- intermetallic NbRhAl2, (110) thin film, about 8 Å thick (on the ordered crystal's own axes), with Cu for the outermost Al: hybrid DFT (HSE06) calculated band gap 0.0 eV
- intermetallic Ti6Co5Ir (Immm, orthorhombic): DFT (PBEsol) electronic DOS in a window of about ±0.4 eV centered on the Fermi energy 1.067 states/eV per atom, degree of spin polarisation around EF 16.50 %, largest on-site spin moment 0.952 μ_B
- Zr2RhAu6 (C2/m), (001) surface, 12.5 Å film: vdW-DF2 (remark: doubtful: it includes the strain energy of another functional's geometry) surface energy σ 1.1 J m⁻²
- intermetallic Sc5In2Al(100) (I4/mmm, tetragonal), 6.7 Å film: r2SCAN+D3(BJ)-ATM work function 3.5 eV